Calculated properties

We ran PBEsol+DMFT on MnTe in Cmc2₁ (-1.2% (100) biaxial strain) and found that its largest lasting moment of a d shell in the paramagnet is 4.748 μB and its largest instantaneous moment of a d shell is 4.774 μB.
When HfV₂Se₄ in Imma is calculated with PBEsol+DMFT, the largest lasting moment of a d shell in the paramagnet is 2.950 μB and the largest instantaneous moment of a d shell is 3.108 μB.
We ran PBEsol+DMFT on Ti₂TaSi₆ in C222 and found that its largest lasting moment of a d shell in the paramagnet is 0.085 μB, its largest instantaneous moment of a d shell is 1.631 μB and its mass enhancement of the quasiparticles is 1.069.
We ran PBEsol+DMFT on TiNiB4 in Cmmm and found that its largest lasting moment of a d shell in the paramagnet is 0.067 μB, its largest instantaneous moment of a d shell is 1.538 μB and its mass enhancement of the quasiparticles is 1.139.
When SrNiAgSi2 in F222 is calculated with PBEsol+DMFT, the largest lasting moment of a d shell in the paramagnet is 0.112 μB, the largest instantaneous moment of a d shell is 0.982 μB and the mass enhancement of the quasiparticles is 1.217.
When orthorhombic CrB is calculated with PBEsol+DMFT, the largest lasting moment of a d shell in the paramagnet is 0.212 μB, the largest instantaneous moment of a d shell is 1.865 μB and the mass enhancement of the quasiparticles is 1.255.
When LaRuSi₃ in Fmm2 is calculated with PBEsol+DMFT, the largest lasting moment of a d shell in the paramagnet is 0.022 μB, the largest instantaneous moment of a d shell is 1.397 μB and the mass enhancement of the quasiparticles is 1.041.
When CrW₂CN₂ in C2 (under an applied pressure of 5 GPa) is calculated with PBEsol+DMFT, the largest lasting moment of a d shell in the paramagnet is 0.814 μB, the largest instantaneous moment of a d shell is 2.080 μB and the mass enhancement of the quasiparticles is 1.647.